crystal  symmetry  case  method  remark  highest zone-center phonon [cm-1]
Nb3Mo3AgAl  Pmm2  -  PET-OMat-S (machine-learned potential)  without LO-TO splitting  316
TaNbP₂  Imm2, No. 44  -  PBE  without LO-TO splitting  392
ScSbSeTe₂  Imm2, No. 44  -  PET-OMat-S (machine-learned potential)  without LO-TO splitting  218
wurtzite AlP  P63mc  -1% uniaxial strain along [1-100]  PBEsol  without LO-TO splitting  436